First-principles data

formula & space group & case & theory & lowest optical phonon at Γ (negative if imaginary) by r2SCAN [cm⁻¹] & highest phonon at Γ without the LO shift by r2SCAN [cm⁻¹] & lowest phonon among the waves that double the cell (negative if imaginary) by r2SCAN [cm⁻¹] & most imaginary phonon (negative, or 0 if there is none) by r2SCAN [cm⁻¹] & top of the phonon spectrum by r2SCAN [cm⁻¹] & mean phonon frequency by r2SCAN [cm⁻¹] \\
\hline
rhombohedral TeCl$_{3}$F$_{3}$ & R3 & element: Cl & r2SCAN+D4, harmonic & 51 & 642 & 16 & 0 & 667 & 247 \\